Compound	Space group	System	Theory	Remark	Result
Bi1 Ca2 Mn1 O6(010) surface	C2/m, monoclinic	11.1 Å thick film	PBEsol+DMFT	not the ground state	largest long-lived d-shell local moment in the paramagnetic state 2.982 μ_B; maximum short-time (τ = 0) d-shell moment 3.175 μ_B
Al4 Fe7 Ge6	Im-3m, cubic	Mn_Fe defect (6-fold site), 1 of 14 replaced	PBEsol+DMFT	-	largest long-lived d-shell local moment in the paramagnetic state 1.898 μ_B; maximum short-time (τ = 0) d-shell moment 2.519 μ_B
Al1 Fe2 Pd8	C2/m, monoclinic	-	PBEsol+DMFT	-	largest long-lived d-shell local moment in the paramagnetic state 2.967 μ_B; maximum short-time (τ = 0) d-shell moment 3.073 μ_B
VCr2Rh5	I4/mmm	-	PBEsol+DMFT	-	largest long-lived d-shell local moment in the paramagnetic state 1.480 μ_B; maximum short-time (τ = 0) d-shell moment 2.542 μ_B; mass enhancement factor 2.173
Au1 Ni1 Te4	P2/m, monoclinic	neutral Va_Te defect (4-fold site), periodic cell with 24 atoms	PBEsol+DMFT	-	largest long-lived d-shell local moment in the paramagnetic state 0.153 μ_B; maximum short-time (τ = 0) d-shell moment 1.026 μ_B
Nb1 O4 Sr2	I4/mmm, tetragonal	-	PBEsol+DMFT	-	largest long-lived d-shell local moment in the paramagnetic state 0.368 μ_B; maximum short-time (τ = 0) d-shell moment 1.493 μ_B
B1 Cr1 Zr1	P4/nmm, tetragonal	-	PBEsol+DMFT	-	largest long-lived d-shell local moment in the paramagnetic state 0.081 μ_B; maximum short-time (τ = 0) d-shell moment 1.870 μ_B; mass enhancement factor 1.083
Cd1 Ni4 Sc1	F-43m, cubic	Fe_Ni defect, 1 of 16 replaced	PBEsol+DMFT	-	largest long-lived d-shell local moment in the paramagnetic state 2.184 μ_B; maximum short-time (τ = 0) d-shell moment 2.513 μ_B